Calculated properties

When Sc$_4$In$_2$AlN$_7$ (R3m, #160) is calculated with PBEsol, the static permittivity is 41.3.
We ran B1WC on Cd$_2$HgS$_2$Te (Imm2, #44) and found that its calculated smallest direct gap is 0.868 eV.
When Pd$_2$Co$_3$In$_3$ (P$\bar{6}$2m, #189) is calculated with PBEsol, the density of states within about 0.2 eV of the Fermi level is 1.018 states/eV per atom, the spin polarisation near the Fermi level is -70.70 % and the largest spin moment on one atom is 1.328 μB.
We ran SOGGA on Ti$_5$Te (C2/m, #12) and found that its energy of formation is -0.27 eV per atom.
We ran GFN1-xTB (tight binding) on SiC (P$\bar{6}$m2, #187) (-1% uniaxial strain along [11-20]) and found that its energy relative to the unstrained cell is 1.731 meV/atom and its uniaxial stress, positive in tension is -3.448 GPa.
When HfCoPt$_2$ (P4/mmm, #123) is calculated with WC, the density of states within about 0.4 eV of the Fermi level is 0.610 states/eV per atom, the spin polarisation near the Fermi level is -56.45 % and the largest spin moment on one atom is 0.876 μB.
When AgNa$_2$YCl$_6$ (R3, #146) is calculated with PET-OMAD-S (machine-learned potential), the energy of formation is -1.76 eV per atom.
When chalcopyrite ZnSnN$_2$ (I$\bar{4}$2d, #122) (-0.5% biaxial strain in the (001) plane) is calculated with r2SCAN, the lowest optical phonon at the zone centre (negative if imaginary) is 140.4 cm⁻¹.